DFT results

Cd_Al at the fcc Al Σ9 (221)[11̄0] symmetric tilt grain boundary, one Cd atom per 0.48 nm² of boundary, pulled along its normal at 0 K with the lateral lattice held, 80-site bicrystal 5.6 Å across at its narrowest with boundaries 14 Å apart
functional: DFT (PBEsol)
remark: not checked against measurements; the clean boundary gave way in part first, so it may depend much on the loading steps; too small to tell from the scatter between runs
relative change in ideal tensile strength, (σ_max − σ_max(clean GB))/σ_max(clean GB): -2.6 %

interstitial C at the Σ5 (310)[001] symmetric tilt grain boundary in bcc Mo, one C atom per 0.31 nm² of boundary, pulled along its normal at 0 K with the lateral lattice held, 52-site bicrystal 5.2 Å across at its narrowest with boundaries 13 Å apart
functional: RPBE
remark: not checked against measurements; too small to tell from the scatter between runs
relative change in ideal tensile strength, (σ_max − σ_max(clean GB))/σ_max(clean GB): 9.9 %